[PBEsol on HSE06 geometries] wurtzite AlN (P63mc), Sc on Al's site next to Si on Al's site, charge 0, spin 1/2, about C1 symmetry, nucleus: Al with 4 N at 1.86 to 1.91 Å, 5.29 Å from the atom with the most spin (remark: the isotropic part lacks core polarization): ²⁷Al Fermi contact coupling A_iso = 41.2 MHz, ²⁷Al dipolar hyperfine coupling b (A_∥ = a_iso + 2b) = 1.30 MHz
[r2SCAN on HSE06 geometries] alpha-Al₂O₃, Co incorporated on the Al sublattice (Co_Al), charge -2, spin 1, about C3 symmetry, nucleus: Al with 6 O at 1.78 to 2.00 Å, 3.56 Å from the atom with the most spin, mean of 3 alike (remark: the isotropic part lacks core polarization): ²⁷Al Fermi contact coupling A_iso = 1.02 MHz, ²⁷Al dipolar hyperfine coupling b (A_∥ = a_iso + 2b) = 0.42 MHz